Q: What does LAK give for Ge₃NiPd₃Ti₂ in Amm2 ((001)-plane biaxial strain: +3%)?
A: The calculated band gap is 0.00 eV.

Task: estimate the LDA (VWN) result for Al₄Cu₂NiRh in Imma.
Answer: calculated band gap 0.00 eV